At the r2SCAN+rVV10 level, Na₃CaW₄O₇N₅ (space group P1, No. 1) shows a formation energy of -1.74 eV per atom.

According to DFT (r2SCAN), ilmenite-type zinc metatitanate has a formation energy of -2.65 eV per atom. Experiment gives it a formation enthalpy of -309.1 kcal/mol (298 K).

According to r2SCAN+rVV10, NaPd₂S₃ (sodium palladium sulfide) (space group P6₃mc, No. 186) has a formation energy of -0.63 eV per atom.

According to DFT (r2SCAN), Pd₅InGe (palladium indium germanide) (space group I4mm, No. 107) has a formation energy of -0.48 eV per atom.

According to r2SCAN+D4, PtO(SO₄) (space group P1̄, No. 2) has a formation energy of -0.89 eV per atom.

At the r2SCAN+rVV10 level, Cs₂Se₃ (cesium selenide) (space group Cmc2₁, No. 36) shows a formation energy of -1.01 eV per atom.

According to HSE06+D3, NaH₂SI (space group Pmma, No. 51) has a formation energy of -0.66 eV per atom.

At the DFT-PBEsol level, Ca₂ThN₄ (calcium thorium nitride) (space group C2/m, No. 12) shows a formation energy of -1.14 eV per atom.

At the DFT-PBE level, CeMn₂B₆ (cerium manganese boride) (space group Immm, No. 71) shows a formation energy of -0.61 eV per atom.

According to DFT (r2SCAN), BaSr₃H₄I₄ (space group P4mm, No. 99) has a formation energy of -1.38 eV per atom.

At the r2SCAN+rVV10 level, Pt2TiS6 (space group P-31m) shows a formation energy of -0.76 eV per atom.

According to r2SCAN+D3, NbS₂I₂ (space group C2/m, No. 12) has a formation energy of -0.77 eV per atom.